Compound	System	Method	Remark	Binding energy (positive if they attract) (Ca_Hf(0) + La_Hf(-1) → Ca_Hf–La_Hf(-1)) [eV]
monoclinic HfO<sub>2</sub>	defect pair of a substitutional Ca impurity at the Hf site and a substitutional La impurity at the Hf site (Ca<sub>Hf</sub>–La<sub>Hf</sub>)	HSE	the host may rearrange around Ca_Hf–La_Hf(-1); the host may rearrange around Ca_Hf(0)	0.84